Simulation summary

hexagonal AlGeTi₆ (P-6m2) by r²SCAN => shear modulus 38 GPa, Young's modulus 103 GPa
tetragonal CoN₂Sr₂ (I4/mmm) by r²SCAN => shear modulus 42 GPa, Young's modulus 106 GPa
PbSb2O6-type calcium metaantimonate by GGA-PBEsol => shear modulus 53 GPa, Young's modulus 136 GPa
rhombohedral SSc₂Si (R-3m) by r²SCAN => shear modulus 48 GPa, Young's modulus 122 GPa
rhombohedral CaMn₂O₆Sn (R3) by r²SCAN+U => shear modulus 67 GPa, Young's modulus 175 GPa
cubic HfOZr₃ (Pm-3m) by GGA-PBEsol => shear modulus 72 GPa, Young's modulus 184 GPa
tetragonal Bi₈Cu₃La₄ (P-4m2) by r²SCAN => shear modulus 27 GPa, Young's modulus 71 GPa
Hg2BeTe3 (Cc) by r²SCAN+rVV10 => shear modulus 20 GPa, Young's modulus 52 GPa